Calculated properties

intermetallic InAu2ZnAl (P3m1, no. 156) | LAK | average DOS within approximately ±0.2 eV of the Fermi level: 0.280 states/eV per atom
intermetallic CdPtAl5 (P4/mmm, no. 123) | r2SCAN meta-GGA | average DOS within approximately ±0.2 eV of the Fermi level: 0.373 states/eV per atom